Computed values

Crystal & Symmetry & System & Functional & Remark & Mean electron effective mass [m_e] \\
\hline
Li4AgF5 & R-3m & +3% biaxial strain in the (0001) plane & PBE & - & 1.51 \\
Ba1 O6 Pb1 Ti2 & Pmm2 & [001] axis strained uniaxially by +2% & r²SCAN & doubtful & 0.75 \\